{"compound": "orthorhombic GaIrS", "space_group": "Pmn21", "method": "SOGGA", "remark": "doubtful", "average electronic part of the relative permittivity": 20.14, "zero-frequency electronic refractive index (directional average)": 4.488}
{"compound": "Gd3GaO", "space_group": "Pm-3m", "method": "MACE-MPA-0 (machine-learned potential)", "remark": "not the ground state; without LO-TO splitting", "highest phonon wavenumber at q = 0 (without LO–TO splitting) [cm^-1]": 339}
{"compound": "tetragonal InAu2Pd", "space_group": "P4/mmm", "method": "MS0", "N(E) within ~0.2 eV of E_F [states/eV per atom]": 0.445, "average Fermi velocity [10⁵ m/s]": 6.894}
{"compound": "orthorhombic Pd3PtTi2", "space_group": "Pmm2", "method": "PBEsol", "mass density [g/cm^3]": 11.40, "average nearest-neighbour interatomic distance [Å]": 2.691, "lattice parameter a [Å]": 2.864, "b-axis lattice constant [Å]": 3.659, "c lattice constant [Å]": 8.477, "avg. NN distance at the Ti site (12 neighbors) [Å]": 2.753}
{"compound": "trigonal SnZrHf2Se8", "space_group": "P3m1", "system": "+2.4% shear strain between [11-20] and [0001]", "method": "rVV10", "E(ε) − E(0) [meV atom⁻¹]": 0.452, "shearing stress [GPa]": 0.230}
{"compound": "cubic In6Sr4O12Te", "space_group": "I-43m", "method": "r²SCAN", "electron band mass [m0]": 0.41}
{"compound": "rhombohedral GeSiC2", "space_group": "R3m", "method": "PBEsol", "computed band-gap energy [eV]": 0.2}
{"compound": "orthorhombic Pb2RbCsCl6", "space_group": "Pmn21", "method": "PET-OMat-S+D3(BJ) (machine-learned potential)", "wavenumber of the lowest-lying optical phonon at the Brillouin zone centre (negative if imaginary) [cm^-1]": 20.51}
{"compound": "brownmillerite In2Sr2O5", "system": "-1.2% biaxial strain in the (100) plane", "method": "PBEsol", "remark": "without LO-TO splitting", "highest phonon wavenumber at q = 0 (without LO–TO splitting) [cm^-1]": 696}
{"compound": "tetragonal Mo2Si", "space_group": "I4/mcm", "method": "r²SCAN", "mean atomic volume [Å3/atom]": 14}
{"compound": "monoclinic In2NaKI2Br2", "space_group": "P2/m", "method": "PBEsol", "computed band-gap energy [eV]": 2.2}
{"compound": "tetragonal ZrHfGe2O8", "space_group": "I-4", "method": "PBEsol", "static ε_r": 18}
{"compound": "Sc3Ni2Hg", "space_group": "P4/mmm", "method": "SevenNet-l3i5 (machine-learned potential)", "second-order elastic constant C44 [GPa]": 30.36, "Poisson's ratio (Voigt–Reuss–Hill average)": 0.368, "polycrystalline longitudinal elastic wave velocity v_l [km s⁻¹]": 4.408, "transverse acoustic velocity v_T in polycrystalline form [km s⁻¹]": 2.012, "Debye temperature from elastic constants [K]": 257.7}
{"compound": "monoclinic AuKCsP", "space_group": "P21/m", "method": "optB88-vdW", "remark": "doubtful", "electron band mass [m0]": 0.37}
{"compound": "tetragonal Ag2Ba2SeTeF2", "space_group": "P4mm", "method": "PBEsol", "second-order elastic constant C13 [GPa]": 41.77, "second-order elastic constant C33 [GPa]": 57.24, "second-order elastic constant C44 [GPa]": 27.43, "Poisson's ratio (Voigt–Reuss–Hill average)": 0.309, "polycrystalline longitudinal elastic wave velocity v_l [km s⁻¹]": 3.498, "transverse acoustic velocity v_T in polycrystalline form [km s⁻¹]": 1.839}
{"compound": "cubic BiInMg", "space_group": "F-43m", "method": "HSE06", "remark": "doubtful: the gap is so narrow that the bands may be crossed or inverted", "computed band-gap energy [eV]": 0.0}
{"compound": "tetragonal SnAl6ZnN8", "space_group": "P-42m", "method": "PET-OMat-S (machine-learned potential)", "bulk modulus K [GPa]": 174}
{"compound": "Pb3Ge2Sn", "space_group": "Imm2", "method": "r²SCAN", "remark": "without LO-TO splitting", "highest phonon wavenumber at q = 0 (without LO–TO splitting) [cm^-1]": 208}
{"compound": "hexagonal MgFrI3", "space_group": "P63/mmc", "method": "PBEsol", "direction-averaged hole mass m_h (harmonic mean) [m0]": 0.894, "arithmetic mean of the Voigt and Reuss shear moduli [GPa]": 4.02, "isotropic Young's modulus in the Voigt–Reuss–Hill (VRH) scheme [GPa]": 10.89, "second-order elastic constant C11 [GPa]": 24.31, "second-order elastic constant C12 [GPa]": 8.22, "second-order elastic constant C13 [GPa]": 4.06}
{"compound": "rhombohedral CrSbF6", "space_group": "R-3", "system": "+3% shear strain between [1-100] and [0001]", "method": "PBEsol", "remark": "without LO-TO splitting", "highest phonon wavenumber at q = 0 (without LO–TO splitting) [cm^-1]": 556}
{"compound": "Sr2MnO3", "space_group": "C2/m", "method": "r²SCAN", "N(E) within ~0.4 eV of E_F [states/eV per atom]": 0.107, "spin polarization ratio near the Fermi energy [%]": 7.52, "ω_max(Γ) of the simulation cell [cm^-1]": 547.2, "largest local spin magnetic moment μ_spin [μB]": 3.167}
{"compound": "cubic AlAs", "lab value": "band gap 2.16 eV (approximate)", "method": "HSE06", "computed band-gap energy [eV]": 2.1}
{"compound": "Li3Nb2VCo3Al3", "space_group": "Imm2", "method": "LDA", "mean atomic volume [Å3/atom]": 12}
{"compound": "Sn2Ge5C", "space_group": "Cmm2", "system": "+1.6% biaxial strain in the (100) plane", "method": "SOGGA", "mean atomic volume [Å3/atom]": 22}